Computed values

DD-PBE0 on HSE06 geometries gives the C_O–K_i pair in α-quartz SiO2 in #154 (charge 0, spin 1/2, about C1 symmetry, nucleus: K with 8 O at 2.48 to 3.01 Å, part of the defect, 4.96 Å from the atom with the most spin) (remark: the isotropic part lacks core polarization) an A_iso(³⁹K) of -0.05 MHz and an anisotropic ³⁹K hyperfine constant b (A∥ = a + 2b) of 0.03 MHz.